Simulation summary

r2SCAN+D3(BJ)-ATM+SOC gives Cu₆MgAl [Fm-3m, No. 225] a ΔH_f of -0.11 eV atom⁻¹.